Computed values

r2SCAN+rVV10 gives polar orthorhombic HfO2 with Ce substituting for 6.25% of the cations ((001) film at +2% biaxial strain, one quasi-random Hf30Ce2O64 cell) a Q_Bader(Ce), mean of 2.42 e, a Q_Bader(Hf), mean of 2.73 e and a Q_Bader(O), mean of -1.36 e.